* Nb₂Ir₂In [P4/mbm]: BEEF-vdW E_f -0.37 eV per atom
* Cs₂InH₅ [P4/mmm]: DFT-r2SCAN reciprocal of the direction-averaged inverse hole effective mass 0.815 m_e
* LuV₂ [P6/mmm], at the lattice parameters of UV₂: DFT-HSE06 calculated bandgap energy 0.00 eV
* Ir₃Rh₃Pt₂Al₈ [C2/m]: MS1 (remark: doubtful: it includes the strain energy of another functional's geometry) total energy with respect to the Fmm2 configuration with 57% unlike-atom pairs -4.423 meV/atom
* CdPt2Al [P4/mmm]: SevenNet-l3i5 (machine-learned potential) isotropic shear modulus μ (Hill approximation) 32.21 GPa, VRH-averaged elastic modulus E 90.97 GPa, C11 220.6 GPa, C12 137.6 GPa, C13 151.4 GPa, C33 237.2 GPa
* InPbTe2 [P4/mmm]: SevenNet-0 (machine-learned potential) lowest zone-centre optic mode frequency (negative when imaginary) 29.93 cm-1
* InAl₅As₄Bi₂ [P3m1]: WC calculated bandgap energy 0.00 eV
* Mg₆Te₅Se [C2/m]: SevenNet-l3i5 (machine-learned potential) V/N 25.7 Å3/atom
* WGaCl₆ [F4̄3m]: DFT-r2SCAN V/N 28.1 Å3/atom
* MnScSb₂ [P3̄m1]: AM05 electronic DOS in a window of about ±0.2 eV centered on the Fermi energy 0.633 states/eV per atom, average Fermi velocity 4.308 10⁵ m/s, spin polarisation in the vicinity of the Fermi level 22.77 %, largest local magnetic moment (spin contribution) 3.511 μB
* AgMnSi [P4/nmm]: DFT-HSE06 (remark: doubtful) V/N 17.0 Å3/atom
* S [P2₁/c], +2% equibiaxial strain in (010): GW (G0W0 from PBEsol) calculated minimum vertical band gap 3.591 eV